First-principles data

When Mn3OCl5 [P-1] is calculated with r2SCAN+U+rVV10, the 3d orbital population per Mn atom (occupied states) is 5.1, the normalized first moment of the occupied Mn 3d projected density of states about the VBM is -3.22 eV, the 2p orbital population per O atom (occupied states) is 5.1, the normalized first moment of the occupied O 2p projected density of states about the VBM is -2.86 eV, the 3p orbital population per Cl atom (occupied states) is 5.6 and the normalized first moment of the occupied Cl 3p projected density of states about the VBM is -2.87 eV.
We ran DFT (r2SCAN) on MgAu₂ZnAl [P3m1] and found that its 5d orbital population per Au atom (occupied states) is 9.7, its EF-referenced center of mass of the occupied Au 5d partial DOS is -5.47 eV, its 3d orbital population per Zn atom (occupied states) is 10, its EF-referenced center of mass of the occupied Zn 3d partial DOS is -7.50 eV, its 3p orbital population per Al atom (occupied states) is 2.8 and its EF-referenced center of mass of the occupied Al 3p partial DOS is -3.40 eV.
We ran r2SCAN+rVV10 on KGeF₃ [P2₁/m] and found that its 3p orbital population per K atom (occupied states) is 6.0, its normalized first moment of the occupied K 3p projected density of states about the VBM is -11.62 eV, its 4s orbital population per Ge atom (occupied states) is 1.5, its normalized first moment of the occupied Ge 4s projected density of states about the VBM is -4.23 eV, its 4p orbital population per Ge atom (occupied states) is 1.1 and its normalized first moment of the occupied Ge 4p projected density of states about the VBM is -3.33 eV.
We ran DFT (r2SCAN) on K₂BaAcF₈ [I-4m2] and found that its 3p orbital population per K atom (occupied states) is 6.0, its EF-referenced center of mass of the occupied K 3p partial DOS is -8.84 eV, its 5p orbital population per Ba atom (occupied states) is 5.9, its EF-referenced center of mass of the occupied Ba 5p partial DOS is -8.00 eV, its 6d orbital population per Ac atom (occupied states) is 0.8 and its EF-referenced center of mass of the occupied Ac 6d partial DOS is -1.42 eV.
We ran r2SCAN+rVV10 on BaAuSb [P-6m2] and found that its 5p orbital population per Sb atom (occupied states) is 4.4 and its EF-referenced center of mass of the occupied Sb 5p partial DOS is -2.82 eV.
We ran DFT (r2SCAN) on CsNbO(P₂O₇) [P2₁/c] and found that its 2p orbital population per O atom (occupied states) is 5.0 and its normalized first moment of the occupied O 2p projected density of states about the VBM is -2.57 eV.
We ran DFT (r2SCAN) on Nb₅Ge₂As [I4/mcm] and found that its 4s orbital population per As atom (occupied states) is 1.4, its EF-referenced center of mass of the occupied As 4s partial DOS is -12.66 eV, its 4p orbital population per As atom (occupied states) is 3.5 and its EF-referenced center of mass of the occupied As 4p partial DOS is -4.93 eV.
We ran DFT (r2SCAN) on Y6SnS4 [Cmcm] and found that its 4d orbital population per Y atom (occupied states) is 2.1, its 5s orbital population per Sn atom (occupied states) is 1.3, its EF-referenced center of mass of the occupied Sn 5s partial DOS is -7.62 eV, its 5p orbital population per Sn atom (occupied states) is 3.2, its EF-referenced center of mass of the occupied Sn 5p partial DOS is -2.22 eV and its 3p orbital population per S atom (occupied states) is 4.6.
When CuAlP₂S₆ [R3] is calculated with r2SCAN+rVV10, the 3d orbital population per Cu atom (occupied states) is 9.7, the normalized first moment of the occupied Cu 3d projected density of states about the VBM is -1.30 eV, the 3p orbital population per Al atom (occupied states) is 1.7, the 3p orbital population per P atom (occupied states) is 2.9, the 3p orbital population per S atom (occupied states) is 4.5 and the normalized first moment of the occupied S 3p projected density of states about the VBM is -2.97 eV.
When Lu₂PtSi [Amm2] is calculated with DFT (r2SCAN), the 3p orbital population per Si atom (occupied states) is 3.2 and the EF-referenced center of mass of the occupied Si 3p partial DOS is -2.57 eV.
When C₁₀H₉Cl₃IO₄S₄ [P-1] is calculated with r2SCAN+rVV10, the 3p orbital population per S atom (occupied states) is 3.6, the normalized first moment of the occupied S 3p projected density of states about the VBM is -5.00 eV, the 5p orbital population per I atom (occupied states) is 4.8, the normalized first moment of the occupied I 5p projected density of states about the VBM is -2.78 eV, the 3p orbital population per Cl atom (occupied states) is 3.8 and the normalized first moment of the occupied Cl 3p projected density of states about the VBM is -4.18 eV.
We ran DFT (r2SCAN) on ZrCuZn₅ [P4/mmm] and found that its 4d orbital population per Zr atom (occupied states) is 4.1, its EF-referenced center of mass of the occupied Zr 4d partial DOS is -1.79 eV, its 3d orbital population per Cu atom (occupied states) is 9.8, its EF-referenced center of mass of the occupied Cu 3d partial DOS is -3.47 eV, its 3d orbital population per Zn atom (occupied states) is 10 and its EF-referenced center of mass of the occupied Zn 3d partial DOS is -7.22 eV.
When Sr₄AmTi₅O₁₅ [C2/m] is calculated with r2SCAN+U, the 6d orbital population per Am atom (occupied states) is 0.9, the EF-referenced center of mass of the occupied Am 6d partial DOS is -5.46 eV, the 5f orbital population per Am atom (occupied states) is 6.7, the EF-referenced center of mass of the occupied Am 5f partial DOS is -0.35 eV, the 3d orbital population per Ti atom (occupied states) is 1.9 and the EF-referenced center of mass of the occupied Ti 3d partial DOS is -5.95 eV.
When CsRbNa₂I₄ [P2/m] is calculated with r2SCAN+rVV10, the 5p orbital population per Cs atom (occupied states) is 6.0, the normalized first moment of the occupied Cs 5p projected density of states about the VBM is -7.05 eV, the 4p orbital population per Rb atom (occupied states) is 6.0, the normalized first moment of the occupied Rb 4p projected density of states about the VBM is -9.74 eV, the 5p orbital population per I atom (occupied states) is 5.7 and the normalized first moment of the occupied I 5p projected density of states about the VBM is -0.69 eV.
We ran DFT (r2SCAN) on CaLa₂In₂ [P4/mbm] and found that its 5d orbital population per La atom (occupied states) is 2.1, its EF-referenced center of mass of the occupied La 5d partial DOS is -1.17 eV, its 4f orbital population per La atom (occupied states) is 0.1, its EF-referenced center of mass of the occupied La 4f partial DOS is -0.63 eV, its 5s orbital population per In atom (occupied states) is 1.2 and its EF-referenced center of mass of the occupied In 5s partial DOS is -5.07 eV.
When SnV₃S₆ [P6₃22] is calculated with DFT (r2SCAN), the 5s orbital population per Sn atom (occupied states) is 1.8, the EF-referenced center of mass of the occupied Sn 5s partial DOS is -5.96 eV, the 5p orbital population per Sn atom (occupied states) is 1.6, the 3d orbital population per V atom (occupied states) is 3.9, the EF-referenced center of mass of the occupied V 3d partial DOS is -2.38 eV and the 3p orbital population per S atom (occupied states) is 4.5.
We ran DFT (r2SCAN) on La8PdAu2 [C2/m] and found that its 5d orbital population per Au atom (occupied states) is 9.4 and its EF-referenced center of mass of the occupied Au 5d partial DOS is -4.98 eV.
We ran DFT (r2SCAN) on La₃Zn₃Ge [Imm2] and found that its 5d orbital population per La atom (occupied states) is 2.4, its EF-referenced center of mass of the occupied La 5d partial DOS is -1.48 eV, its 4f orbital population per La atom (occupied states) is 0.1, its EF-referenced center of mass of the occupied La 4f partial DOS is -1.15 eV, its 3d orbital population per Zn atom (occupied states) is 9.9 and its EF-referenced center of mass of the occupied Zn 3d partial DOS is -7.27 eV.
When SbP4O12 [C2/c] is calculated with DFT (r2SCAN), the 2p orbital population per O atom (occupied states) is 4.7 and the EF-referenced center of mass of the occupied O 2p partial DOS is -5.05 eV.
When FrAm2Cl8 [C2/m] is calculated with r2SCAN+rVV10, the 6d orbital population per Am atom (occupied states) is 1.9, the 5f orbital population per Am atom (occupied states) is 6.1, the EF-referenced center of mass of the occupied Am 5f partial DOS is -0.94 eV, the 3p orbital population per Cl atom (occupied states) is 5.3 and the EF-referenced center of mass of the occupied Cl 3p partial DOS is -2.04 eV.
When Mg3PtBi [P21/m] is calculated with DFT (r2SCAN), the 5d orbital population per Pt atom (occupied states) is 9.5, the EF-referenced center of mass of the occupied Pt 5d partial DOS is -3.30 eV, the 6s orbital population per Bi atom (occupied states) is 1.9, the EF-referenced center of mass of the occupied Bi 6s partial DOS is -11.34 eV, the 6p orbital population per Bi atom (occupied states) is 4.7 and the EF-referenced center of mass of the occupied Bi 6p partial DOS is -2.81 eV.
When Ac₂PbAt₂ [R-3m] is calculated with r2SCAN+rVV10, the 6d orbital population per Ac atom (occupied states) is 1.9, the normalized first moment of the occupied Ac 6d projected density of states about the VBM is -2.21 eV, the 5f orbital population per Ac atom (occupied states) is 0.3, the normalized first moment of the occupied Ac 5f projected density of states about the VBM is -1.98 eV, the 6s orbital population per Pb atom (occupied states) is 1.4 and the normalized first moment of the occupied Pb 6s projected density of states about the VBM is -7.64 eV.
We ran DFT (r2SCAN) on Ag₃V₄S₈ [Cm] and found that its 4d orbital population per Ag atom (occupied states) is 9.8, its normalized first moment of the occupied Ag 4d projected density of states about the VBM is -3.87 eV, its 3d orbital population per V atom (occupied states) is 3.7, its normalized first moment of the occupied V 3d projected density of states about the VBM is -2.19 eV, its 3p orbital population per S atom (occupied states) is 4.7 and its normalized first moment of the occupied S 3p projected density of states about the VBM is -3.50 eV.
We ran DFT (r2SCAN) on Hf₂MoIr [Fm-3m] and found that its 5d orbital population per Hf atom (occupied states) is 3.0, its EF-referenced center of mass of the occupied Hf 5d partial DOS is -2.24 eV, its 4d orbital population per Mo atom (occupied states) is 5.6, its EF-referenced center of mass of the occupied Mo 4d partial DOS is -1.27 eV, its 5d orbital population per Ir atom (occupied states) is 7.9 and its EF-referenced center of mass of the occupied Ir 5d partial DOS is -3.14 eV.
We ran DFT (r2SCAN) on Sr₂Ir₃PtGe₄ [P-4m2] and found that its 5d orbital population per Ir atom (occupied states) is 8.2, its EF-referenced center of mass of the occupied Ir 5d partial DOS is -2.95 eV, its 5d orbital population per Pt atom (occupied states) is 9.0, its EF-referenced center of mass of the occupied Pt 5d partial DOS is -4.09 eV, its 4s orbital population per Ge atom (occupied states) is 1.5 and its EF-referenced center of mass of the occupied Ge 4s partial DOS is -9.31 eV.
When YGa₄ [P2₁/m] is calculated with DFT (r2SCAN), the 4d orbital population per Y atom (occupied states) is 2.1, the EF-referenced center of mass of the occupied Y 4d partial DOS is -2.28 eV, the 4s orbital population per Ga atom (occupied states) is 1.0, the EF-referenced center of mass of the occupied Ga 4s partial DOS is -7.03 eV, the 4p orbital population per Ga atom (occupied states) is 2.2 and the EF-referenced center of mass of the occupied Ga 4p partial DOS is -3.59 eV.
When Ca₅LaIn₄ [P4/mmm] is calculated with DFT (r2SCAN), the 5p orbital population per In atom (occupied states) is 2.8 and the EF-referenced center of mass of the occupied In 5p partial DOS is -1.54 eV.
When La2Mg4PdAg [Amm2] is calculated with DFT (r2SCAN), the 4d orbital population per Ag atom (occupied states) is 9.8 and the EF-referenced center of mass of the occupied Ag 4d partial DOS is -5.56 eV.
We ran DFT (r2SCAN) on Na₃Ca₃AlP₄ [P6₃mc] and found that its 3p orbital population per Al atom (occupied states) is 2.1, its 3p orbital population per P atom (occupied states) is 4.7 and its normalized first moment of the occupied P 3p projected density of states about the VBM is -1.50 eV.
We ran DFT (r2SCAN) on Na₃SnSiO₄(BO₃) [P2₁/m] and found that its 2p orbital population per B atom (occupied states) is 1.1, its normalized first moment of the occupied B 2p projected density of states about the VBM is -3.54 eV, its 2p orbital population per O atom (occupied states) is 5.1 and its normalized first moment of the occupied O 2p projected density of states about the VBM is -2.49 eV.
We ran r2SCAN+rVV10 on NaHgAs [Fddd] and found that its 5d orbital population per Hg atom (occupied states) is 9.9, its normalized first moment of the occupied Hg 5d projected density of states about the VBM is -7.17 eV, its 4s orbital population per As atom (occupied states) is 1.8, its normalized first moment of the occupied As 4s projected density of states about the VBM is -10.33 eV, its 4p orbital population per As atom (occupied states) is 4.4 and its normalized first moment of the occupied As 4p projected density of states about the VBM is -1.84 eV.
We ran DFT (r2SCAN) on RuPd₃In₄ [P4/mmm] and found that its 5p orbital population per In atom (occupied states) is 2.0 and its EF-referenced center of mass of the occupied In 5p partial DOS is -3.90 eV.